Computed values

[r²SCAN on r²SCAN+rVV10 geometries] AlN(0001) with 75% F coverage relative to the top-layer Al sites, surface Al atom (bonded to F and 3 N; 1.7 Å below the adsorbate-free surface's top heavy atom; one of 3 alike) beside intact adsorbed ZnEt2, surface coverage 1.00 nm⁻² (remark: the slab has an unscreened polarization field; at best metastable, as a reacted form is lower; a bond of the surface opens): net Bader charge of the aluminum atom in the ground state = 2.43 e, final-state Bader charge of Al, including the core-hole charge = 2.78 e, range (max − min) of Al 2p3/2 shifts over like atoms in the initial-state approximation = 0.24 eV
[r²SCAN on r²SCAN+rVV10 geometries] amorphous Al2O3 surface at a coverage of 7.2 OH per nm², surface Al atom (bonded to 5 O, and to O of the adsorbate; 1.9 Å below the adsorbate-free surface's top heavy atom) beside intact adsorbed Hf(OEt)4, surface coverage 0.45 nm⁻² (remark: one small patch, and a learned potential made the glass; the surface is metastable, as it has a lower form; a bond of the surface opens): net Bader charge of the aluminum atom in the ground state = 2.52 e, final-state Bader charge of Al, including the core-hole charge = 2.96 e